First-principles data

We ran r2SCAN meta-GGA on B1 Os2 Sc1 (space group Cmcm, #63) and found that its formation energy from the elements is -0.40 eV per atom.

We ran DD-r2SCANH with spin-orbit coupling on ordered Hf0.5Zr0.5O2 (space group P2/c, #13) and found that its energy by which the lowest direct gap exceeds the band gap with the DD-r2SCANH functional is 0.01 eV.

When Al1 Se3 Tl1 (space group Cc, #9) is calculated with r2SCAN+rVV10, the formation energy from the elements is -0.60 eV per atom.

When B4 Nb1 Sc1 (space group Immm, #71) is calculated with r2SCAN meta-GGA, the r2SCAN resistivity of a square wire of width 8 nm at room temperature is 31.3 micro-ohm cm.

We ran r2SCAN meta-GGA on LiBa2GaP2H2 (space group P-4m2) and found that its cell volume per atom is 20.3 A^3/atom.

We ran AMSET without the carriers' screening of phonons (r2SCAN's bands fitted to HSE06's, with spin-orbit coupling) on Ba1 K1 O6 W1 Y1 (space group F-43m, #216) (temperature: 900, bands: hse06, carriers: electrons, doping: 19) and found that its AMSET-predicted Seebeck coefficient α at 900 K for 10¹⁹ cm⁻³ electron doping is -539 μV K⁻¹, its maximum n-type power factor at 900 K (AMSET) is 9.9 μW/(cm K²), its peak n-type thermoelectric power factor S²σ at 900 K along the most favorable axis, from AMSET is 9.9 μW/(cm K²), its n-type power factor anisotropy at 900 K (AMSET, best-axis peak over worst-axis value at the same doping) is 1.0 and its peak dimensionless figure of merit for electron carriers at 900 K with an assumed phonon thermal conductivity κ_ph is 0.65.

When BaZn(BO3)F (space group P-6) is calculated with r2SCAN meta-GGA, the K_0 is 92 GPa.

We ran r2SCAN+rVV10 on Sb2 Se1 Sr4 (space group Pbam, #55) and found that its formation energy from the elements is -1.49 eV per atom.

When Ba2 O5 V2 (space group P4/mmm, #123) is calculated with r2SCAN meta-GGA, the K_0 is 128 GPa.

When Re2 Ta1 Ti1 (space group Fm-3m, #225) (gap: HSE06, wavelength: 365, period: 100, width: 30, height: 100) is calculated with Meep, on r2SCAN, the wire-grid polarizer extinction ratio at 365 nm is 36.8 dB and the wire grid polarizer transmission (365 nm) is 70 %.

We ran HSE06+D3 on AuSiAs (space group R-3) and found that its formation energy from the elements is 0.13 eV per atom.

When Sr3Hg3Sb4 (space group P21/m) is calculated with r2SCAN meta-GGA, the formation energy from the elements is -0.71 eV per atom.